## diffusion of the pair of substitutional S and a vacancy on Si sites along the coincidence interface of tetragonal MoSi2(110) with N-terminated TiN(111), matched at 4:9 surface cells, rotated by 0.1°, TiN strained by 0.9% and 0.6%
PBEsol results
remark: the same calculation in r2SCAN missed its lab check; an idealized interface
defect segregation energy with respect to bulk MoSi2 (negative = bound): -1.22 eV